{"formula": "Al1 Mg4 Nb1 O8", "sg": "F-43m, no. 216", "xc": "GGA-PBEsol", "incompressibility [GPa]": 158}
{"formula": "BaInGaTe4", "sg": "P-42m", "xc": "GGA-PBEsol", "incompressibility [GPa]": 23}
{"formula": "Ga1 N1 Y3", "sg": "Pm-3m, no. 221", "xc": "GGA-PBEsol", "incompressibility [GPa]": 96}
{"formula": "Al1 Mn1 Sn1", "sg": "I4mm, no. 107", "xc": "r²SCAN", "incompressibility [GPa]": 140}
{"formula": "Ga2 S1 Se2", "sg": "Cm, no. 8", "xc": "Hartree-Fock", "incompressibility [GPa]": 20}
{"formula": "Be2 S1 Te1", "sg": "P2/m, no. 10", "xc": "rVV10", "incompressibility [GPa]": 34}
{"formula": "Mn2CoZn", "sg": "P4mm", "xc": "GGA-PBEsol", "remark": "doubtful", "incompressibility [GPa]": 121}
{"formula": "C1 N2 Nb2 Ti1", "sg": "Cm, no. 8", "xc": "GGA-PBEsol", "incompressibility [GPa]": 297}
{"formula": "InGa4AlP6", "sg": "P3m1", "xc": "GGA-PBEsol", "incompressibility [GPa]": 81}
{"formula": "Al4 As1 B2 P5", "sg": "P3m1, no. 156", "xc": "SevenNet-0 (machine-learned potential)", "incompressibility [GPa]": 91}
{"formula": "Ir1 Mn1 P2 Sr1", "sg": "I-4m2, no. 119", "xc": "GGA-PBEsol", "incompressibility [GPa]": 95}
{"formula": "CaB2GeO6", "sg": "R-3", "xc": "MACE-MPA-0 (machine-learned potential)", "incompressibility [GPa]": 124}
{"formula": "La1 Mg1 Ni2 P2", "sg": "P-3m1, no. 164", "xc": "GGA-PBEsol", "incompressibility [GPa]": 124}
{"formula": "CsRb3Pd2H8", "sg": "P-4", "xc": "MACE-MPA-0 (machine-learned potential)", "incompressibility [GPa]": 16}
{"formula": "Be3 Cd5 S8", "sg": "R3m, no. 160", "xc": "GGA-PBEsol", "incompressibility [GPa]": 67}
{"formula": "Hg1 S2 Sn1", "sg": "P4/mmm, no. 123", "xc": "vdW-DF2", "incompressibility [GPa]": 47}